Calculated properties

- inward diffusion of N at the Si-terminated MnP-type RhSi(011) surface, axes b < a < c, 1.3 N atoms/nm², from its most stable site up to 2.15 Å deep to that 2.15 to 4.3 Å deep: r2SCAN+rVV10 on rescaled rev-vdW-DF2 geometries (remark: not checked against measurements; a whole plane shifted sideways, so it may depend on the slab's size) overall activation barrier E<sub>a</sub> (not ZPE-corrected) 1.63 eV
- Cu<sub>2</sub>O(100) slab with 5.6 bridge-bonded OH per nm² (native Cu oxide model), reaction WF6 → WF5* + F* (with one of the surface's OH pulled off it and onto the W in the product's settled form, so that the unit has no bond to the surface), 1.43 nm² supercell, gas pressure 10 Pa: transition-state theory on r2SCAN+rVV10 (remark: this method missed its lab check on sticking probabilities; a lower path may exist; a product has no bond to the surface, and might desorb; the product can fall back, so it assumes a further step that takes 1 s; with estimated vibrations) log10 of the net turnover frequency in s⁻¹ at 150 °C, neglecting competing reactions -4.7, log10 of the net turnover frequency in s⁻¹ at 250 °C, neglecting competing reactions -6.3, log10 of the net turnover frequency in s⁻¹ at 350 °C, neglecting competing reactions -7.5, log10 of the net turnover frequency in s⁻¹ at 450 °C, neglecting competing reactions -8.2
- Rh2Si [Pnma], Rh on Si's site paired with one Si vacancy: RPBE + transition-state theory with r2SCAN vibrations (remark: the same calculation in r2SCAN missed its lab check on diffusion in compounds; a lower path may exist) log₁₀ of the defect's own diffusivity parallel to b (cm²/s, not multiplied by defect concentration) at 300 °C -22.4
- Li<sub>2</sub>Sr<sub>3</sub> [P4<sub>2</sub>/mnm, #136], r²SCAN geometry: r2SCAN + Boltzmann transport with a constant mean free path (remark: this method missed its lab check; the structure isn't fully relaxed; the mean Hall coefficient's sign depends on the scattering that is assumed; the bands' parts of the mean Hall coefficient nearly cancel, so unequal scattering could change even its sign) ordinary Hall coefficient for B ∥ a and ω<sub>cτ</sub> ≪ 1 at 295 K (R<sub>H</sub> < 0 for electrons) 8.86 ×10⁻¹⁰ m³/C, ordinary Hall coefficient R<sub>0</sub> in the low-field limit (T = 295 K, H ∥ c, negative for electrons) -10.4 ×10⁻¹⁰ m³/C, ordinary Hall effect (OHE) coefficient averaged over orientations at 295 K (weak field, negative for electrons) 2.43 ×10⁻¹⁰ m³/C
- amorphous In-Ga-Zn oxide (In:Ga:Zn = 3:2:1), O atom (bonded to 2 Ga and 1 Zn; 3.27 Å from the defect) at an O vacancy (charge 0; the missing O was bonded to 2 In, 1 Ga and 1 Zn; nearest metals Zn at 1.7 Å, Ga at 1.7 Å, In at 2.6 Å, In at 3.0 Å and In at 3.7 Å): r2SCAN (remark: such values missed their lab check; a learned potential made the glass) ¹⁷O quadrupolar coupling constant C_Q 4.46 MHz, asymmetry η<sub>Q</sub> of the quadrupole coupling tensor 0.36
- Ti3SiC2 [P63/mmc], Ru migration by the vacancy mechanism, on Si's site, paired with a vacancy of Si: optB86b-vdW on r2SCAN geometries (remark: the same calculation in r2SCAN missed its lab check; a lower path may be missing) diffusion activation energy at constant vacancy concentration 0.70 eV
- amorphous Al2O3 with 7.2 F per nm², surface Al atom (bonded to F and 4 O, and to F of the adsorbate; 1.6 Å below the adsorbate-free surface's top heavy atom) beside intact adsorbed ClF3, coverage 0.90 per nm²: r2SCAN ΔSCF on r2SCAN+rVV10 geometries (remark: its lab check passed, but had no case like this; one small patch, and a learned potential made the glass; the surface is metastable, as it has a lower form; partly dissociated, with a bond stretched by over 18%; its calibration, in a metal, may not carry over; a bond of the surface opens) Al 2p3/2 BE (vs. E<sub>vac</sub> of the adsorbate-free surface, one-point calibration to experiment) 81.80 eV
- gaseous Nb(NtBu)Cl2, name: (tert-butylimido)dichloroniobium: ωB97X-D3(BJ) net Hirshfeld charge on the Nb atom 0.67 e, sum of Hirshfeld atomic charges over the N-t-Bu ligand -0.18 e, partial charge per Cl atom (Hirshfeld) -0.25 e, net Hirshfeld spin population at the Nb site 0.99, integrated Hirshfeld spin density on the tert-butylimido ligand -0.02, Hirshfeld spin population per Cl atom 0.01
- amorphous HfO<sub>2</sub> bearing 6.7 OH groups per square nanometer, intact adsorbed N2O, adsorption density 0.84 nm⁻²: r2SCAN on r2SCAN+rVV10 geometries (remark: one small patch, and a learned potential made the glass) adsorbate-induced vacuum level shift relative to the adsorbate-free surface -0.05 eV
- Gd:ZrO<sub>2</sub> in the antipolar Pbca phase, 12.5 cation% Gd, with compensating V_O on 3.12% of O sites, σ = 0, single SQS configuration, Zr<sub>28</sub>Gd<sub>4</sub>O<sub>62</sub>: HSE06 on r2SCAN+rVV10 geometries (remark: not checked against measurements; 4f levels left out) calculated E<sub>g</sub> (counting any defect levels) 5.2 eV
- reaction Al(CH3)* → Al* + CH3* on Al/Sc-terminated Al3Sc(111) precovered with 13.8 Al per nm², 1.16 nm² surface supercell: r2SCAN+rVV10//rev-vdW-DF2 (remark: this method puts whole depositions too far uphill) Δ<sub>r</sub>E for separately adsorbed species 0.44 eV
- polar orthorhombic (Pca21) Hf<sub>0.25</sub>Zr<sub>0.75</sub>O<sub>2</sub> with Sc on 6.25% of the cation sites and compensating vacancies on 1.56% of the O sites, 0 GPa, Zr<sub>23</sub>Hf<sub>7</sub>Sc<sub>2</sub>O<sub>63</sub> quasirandom supercell, single configuration, single domain, 1-axis on the long axis, 3-axis on the polarization vector as defined from cubic fluorite: r2SCAN+rVV10 (remark: not checked against measurements) elastic constant C<sub>11</sub> 371 GPa, elastic constant C<sub>22</sub> 386 GPa, elastic constant C<sub>33</sub> 384 GPa, elastic constant C<sub>23</sub> 128 GPa, elastic constant C<sub>13</sub> 114 GPa, elastic constant C<sub>12</sub> 148 GPa
- gas-phase reaction TeH(NMe2) → TeH + NMe2: PBE0-D3(BJ) reactant Te-N distance to the leaving group 2.016 Å, total Wiberg-Mayer bond order to the dissociating ligand 0.92, relaxed bond stiffness (inverse compliance) of the bond being cleaved 251 N/m, net Bader charge on the leaving group in the reactant -0.41 e, bond snapping energy (electronic, unrelaxed fragments) 197 kJ mol⁻¹
- Cl adsorbed on clean W(110), coverage 14.2 nm⁻², surface unit cell of 0.85 nm²: r2SCAN+rVV10 (remark: a rebuilt layer, which a real surface needn't reach) Bader charge state (average net charge) of newly added Cl attached to 3 W -0.58 e, average Cl–W distance for added Cl with 3 bonded W neighbours 2.529 Å
- CH<sub>3</sub>N(CH<sub>2</sub>)CH<sub>2</sub>O* + O* → CH<sub>3</sub>N(CH<sub>2</sub>)CHO* + OH* on Cu(111): harmonic transition-state theory on RPBE//rev-vdW-DF2 base-10 logarithm of the per-site forward rate constant in s⁻¹ at 200 °C and unit coverages 10.4, base-10 logarithm of the per-site forward rate constant in s⁻¹ at 300 °C and unit coverages 10.9, base-10 logarithm of the per-site forward rate constant in s⁻¹ at 400 °C and unit coverages 11.3, log10 of the reverse rate constant in s⁻¹ at 300 °C, per site at unit coverages 1.4
- gas-phase protolysis TiCpCl3 + HCOOH → Ti(HCOO)CpCl2 + HCl: ωB97X-D3(BJ) entropy change from separated reactants to the transition state on the singlet potential energy surface at 298 K and 1 bar -195.1 J/(mol K), ΔE<sub>ZPE</sub> (singlet TS minus separated reactants) -6.7 kJ mol⁻¹
- bixbyite In2O3 [Ia-3], Mo on In's site, in its lowest form at each charge: HSE06 (remark: the supercell may bias an open shell's anisotropy; not checked against measurements) minimum dE_f/dε over defect orientations for biaxial tensile strain in the (001) plane, q = +2, E<sub>F</sub> at the VBM 4 meV/%, biaxial strain coefficient of the defect formation energy ((001) plane, tensile positive), highest value over all orientations, charge state +2, Fermi energy at the valence-band edge 38 meV/%, minimum ∂E<sub>form</sub>/∂ε over orientations, uniaxial tension along [110] with lateral relaxation, charge state +2, Fermi level at E<sub>v</sub> -15 meV/%, maximum strain derivative of the defect formation energy over orientations, uniaxial tension along [110], charge state +2, Fermi level at the VBM 18 meV/%
- Co(EtCp)2 adsorbed on Al/Co-terminated CoAl(110): detailed balance with unit sticking on r2SCAN+rVV10//rev-vdW-DF2 (remark: the same calculation in rev-vdW-DF2 missed its lab check on binding energies; the slab's lower magnetic state isn't used) log₁₀ of the desorption rate coefficient in s⁻¹ at 200 °C 0.6, log₁₀ of the desorption rate coefficient in s⁻¹ at 300 °C 3.9, log₁₀ of the desorption rate coefficient in s⁻¹ at 400 °C 6.2
- bare TiN(100), tetrakis(dimethylamido)zirconium adsorbed on a full inhibitor layer of bis(dimethylamino)dimethylsilane (bound by SiMe2(NMe2)2 → SiC4H12N* + C2H6N*; 1.1 per nm²), 1.78 nm² cell: optB88-vdW//r2SCAN+rVV10 (remark: not checked against measurements) adsorption energy of the intact molecule, negative when bound -1.01 eV
- gaseous NMe3, name: trimethylamine: PBE0-D3(BJ)//ωB97X-D3(BJ) IE_v 8.29 eV, ionization energy (adiabatic) 7.56 eV
- SiO<sub>2</sub> on (11-20)-oriented SiC (4H polytype), Si atom (bonded to 3 O at 1.62 to 1.64 Å and 1 C at 1.80 Å; bonded to the added C; 2.7 Å into the amorphous SiO2 from the interface) at interstitial C (charge -1; spin moment 1 μB; 4.5 Å into the amorphous SiO2 from the interface) in a stack: HSE06 ΔSCF (remark: atoms' shifts narrowly missed their lab check; one small model of the interface; the mean of any spin-split line; the frozen core made Si's shifts 12% too large in test molecules; includes this model's interface dipole) E<sub>B</sub>(Si 2p) − ⟨E<sub>B</sub>⟩(Si 2p inside defect-free 4H-SiC) 0.69 eV
- dissociation of adsorbed AlHCl2 into AlCl2* and H* on Al-terminated θ-CuAl2(001): r2SCAN+rVV10//rev-vdW-DF2 (remark: the same calculation in rev-vdW-DF2 missed its lab check) E<sub>a</sub> from the adsorbed reactant 0.50 eV, E<sub>TS</sub> − E(gas-phase reactant) -1.41 eV
- single copper adatom on one pseudomorphic layer of Cu on Ir(111): r2SCAN+rVV10 (remark: the added element's arrangement is assumed) closest Cu separation at the energetically most favourable adsorption site 2.34 Å, vertical adatom height in the most favourable adsorption site, referenced to the clean surface's outermost atom 1.68 Å, QTAIM (Bader) charge at the minimum-energy site -0.01 e, Hirshfeld spin moment (absolute value) of the adsorbed atom at its global-minimum adsorption site 0.00 μB, ΔE<sub>hcp</sub>-fcc 0.035 eV
- aqueous [Ge(C6H4O2)2(H2O)2], octahedral, singlet, ligand bound by 4 phenolic O; ligand, in any protonation state: catecholate: B3LYP-D4/C-PCM with no outer waters shortest bond length from Ge to the ligand's phenolic O 1.852 Å, longest bond length from Ge to the ligand's phenolic O 1.863 Å, min. Ge–water bond length 2.081 Å, Ge–H2O bond length (max) 2.086 Å
- single magnesium solute atom on a substitutional site 2.2 Å below the (110) surface of tantalum: RPBE on rescaled rev-vdW-DF2 geometries (remark: the same calculation in rev-vdW-DF2 missed its lab check on pure metals; run without spin, though it may be magnetic) E<sub>f</sub>(Mg_Ta) with respect to solid Mg and Ta 1.31 eV, segregation energy E<sub>seg</sub> with respect to the same type of site at a depth of 4.6 Å (negative if this site is favoured) 0.29 eV
- titanium monosilicide [Pnma, #62], interstitial C (C<sub>i</sub>) diffusion, highest saddle point on the [010] migration path, C adjacent to 2 Ti and 2 Si: r2SCAN lower vibrational energy ħω of C perpendicular to the migration path (host atoms fixed) 65 meV, upper local-mode energy ħω_⊥ of carbon transverse to the path (frozen host) 112 meV
- polar orthorhombic (Pca21) Hf<sub>0.5</sub>Zr<sub>0.5</sub>O<sub>2</sub> with Gd on 6.25% of the cation sites and compensating vacancies on 1.56% of the O sites, (111) epitaxial film, biaxial strain of 0%, alloy modelled by one Hf<sub>15</sub>Zr<sub>15</sub>Gd<sub>2</sub>O<sub>63</sub> SQS, spatially uniform switching where the spacer layers turn polar and the polar layers turn into spacers: r2SCAN (remark: the same calculation in r2SCAN+rVV10 missed its lab check; real films switch at far lower fields) intrinsic E<sub>c</sub> from the steepest slope of the path (forward) 10.8 MV/cm, intrinsic switching field from the maximum slope of the energy path, backward 7.6 MV/cm
- amorphous InGaZnO4 of low density (4.75 g/cm³), O atom (bonded to 2 In and 1 Zn; 3.28 Å from the defect) at an O vacancy (charge +2; the missing O was bonded to 2 In and 1 Ga; nearest metals In at 2.1 Å, In at 2.3 Å, Ga at 2.7 Å, Ga at 3.3 Å and Ga at 3.9 Å): LAK on r2SCAN geometries (remark: such values missed their lab check; a learned potential made the glass) ¹⁷O quadrupolar coupling constant C_Q 4.77 MHz
- amorphous Ga-Zn oxide (Ga:Zn = 1:5), O atom (bonded to 4 Zn at 1.92 to 2.11 Å), defect-free, quenched sample 1: r2SCAN with semicore states (remark: such values missed their lab check; a learned potential made the glass) ¹⁷O quadrupolar coupling constant C_Q 2.99 MHz
- Rh_2 cluster on monolayer WS<sub>2</sub>, unreacted with the surface: rev-vdW-DF2 (remark: the same calculation in r2SCAN+rVV10 missed its lab check) energy of the heaped or upright form less the flat-lying form 1.48 eV
- monoclinic (P21/c) Hf0.25Zr0.75O2 with Sr on 3.12% of the cation sites and compensating vacancies on 1.56% of the O sites, stress-free, one quasi-random Zr24Hf7SrO63 cell: PBEsol (remark: not checked against measurements) pseudocubic short-axis length 5.131 Å, intermediate pseudocubic lattice constant 5.217 Å, longest pseudocubic lattice parameter 5.301 Å
- amorphous mixed oxide of indium, gallium and zinc in the atomic proportions 10:1:1, Zn atom (bonded to 4 O; 4.00 Å from the defect) at interstitial H (charge +1; as a hydroxyl; nearest metals In at 2.5 Å, In at 2.6 Å, In at 2.7 Å, In at 2.9 Å and In at 3.1 Å): r2SCAN (remark: not checked against measurements; a learned potential made the glass; includes a lasting rearrangement of the glass; without the cell's charged background, about 0.2 eV higher per unit of positive charge; with the core hole its sign may differ) initial-state contribution to the Zn 1s binding energy shift from the average over Zn atoms in the defect-free film 0.29 eV, Zn 1s BE shift (initial state only, same atom, defective minus pristine) 0.12 eV